PBEsol predicts that Mn<sub>2</sub>PBr (space group R3m) (pressure: 2 GPa) (remark: not the ground state) has a volume of 18.1 Å³ per atom.